Simulation summary

orthorhombic CoB(210)/tetragonal CuInS₂(110) interface by r²SCAN+rVV10 (remark: this method failed a lab check: work of separation) -> W_sep 1.46 J m-2
amorphous SiO₂/largely crystalline HfO₂ with a layer of La oxide at 10.9×10¹⁴ cations/cm² by DFT (r2SCAN) (remark: a learned potential made the glass; this method failed its lab check) -> V_t shift -0.911 V, added thickness 4.368 Å, energy per cation relative to the crystalline oxide -0.445 eV
Se substituting for Si at the Si(111)/SiO₂ interface (abrupt model), 1.95×10¹⁴ per cm² by DFT (r2SCAN) (remark: another sort of site lies lower; energies inside the oxide are probably several eV too high; a lone dopant may differ; an idealized interface; this method failed its lab check) -> energy difference ΔE for Si-site substitution in bulk-like Si, measured from the main interface site 0.84 eV, ΔE (substituting for Si in Si atomic layer 3, relative to the main interface site) 0.58 eV, E(Si site, 2nd atomic layer of Si) − E(main interface site) 0.00 eV, E(Si site, 1st atomic layer of Si) − E(main interface site) 0.41 eV, substitutional site energy on the O site at the interface, relative to the main interface site -1.65 eV, energy difference ΔE (Si site in the bulk-like region of SiO₂ minus main interfacial site) 8.14 eV
largely disordered Cd₃Lu on a-ZrO₂, interfacial oxygen 4.5 nm⁻² by DFT (r2SCAN) (remark: a learned potential made the glass) -> work function of the separated electrode 4.284 eV
V₂AlC in contact with 6H-SiC(0001̄) by DFT (r2SCAN) -> specific interface energy γ_i 0.39 J m-2
ScB12 on CdTe(001) by r²SCAN with HSE06 band edges (remark: this method failed its lab check) -> n-type SBH 0.09 eV, p-type SBH 1.16 eV
LuTl on amorphous ZrO2 by r²SCAN with HSE06 band edges (remark: a learned potential made the glass; doubtful) -> p-type SBH 4.347 eV
Ge/Si₀.₅₉₃₇₅Ge₀.₃₄₃₇₅Sn₀.₀₆₂₅ interface, coherently strained to (001)-oriented Ge by HSE06 + spin-orbit coupling -> conduction band lineup (Si₀.₅₉₃₇₅Ge₀.₃₄₃₇₅Sn₀.₀₆₂₅ measured from Ge) -0.342 eV, valence band lineup (Ge measured from Si₀.₅₉₃₇₅Ge₀.₃₄₃₇₅Sn₀.₀₆₂₅) 0.340 eV, calculated band gap of Ge 0.716 eV, calculated band gap of Si₀.₅₉₃₇₅Ge₀.₃₄₃₇₅Sn₀.₀₆₂₅ 0.714 eV
cubic SiGe(110)/orthorhombic AlInN₂(100) [wurtzite (11-20)] interface by r²SCAN+rVV10 -> W_sep 2.14 J m-2, minimum distance across the interface d_min 1.71 Å, interface dipole Δ 1.08 eV
Ni₂In₃ in contact with Si(111) by DFT (r2SCAN) -> specific interface energy γ_i 0.69 J m-2
2D heterostructure ZrSeS/PtTeSe by r²SCAN+rVV10 with HSE06 band edges -> conduction band lineup (ZrSeS measured from PtTeSe) -0.310 eV
C15 NdMg₂(100)/orthorhombic PbZrO₃(001) interface by r²SCAN+rVV10 (remark: this method failed a lab check: work of separation) -> W_sep 2.07 J m-2